- Si(111):H with a single H on every topmost Si atom, O atom (in ClOS; bonded to S, and to Si of the surface) of reacted SOCl2 (split into ClOS (on Si) and Cl (on Si)), areal coverage of 0.87 per square nanometer: r2SCAN+rVV10 (remark: other products may be lower) d_O-S 1.65 angstrom, adsorbate–surface O–Si bond length 1.69 angstrom, vertical offset Δz from the highest non-H atom of the pre-adsorption surface 1.7 angstrom